Computed values

formula; symmetry; functional; remark; mixing enthalpy with respect to P4/mmm CaRu₂BSi₂ and P4/mmm CaRu₂BSn₂ [meV/atom]
Ca₂Ru₄B₂SnSi₃; No. 107; BEEF-vdW; doubtful: it includes the strain energy of another functional's geometry; 14.21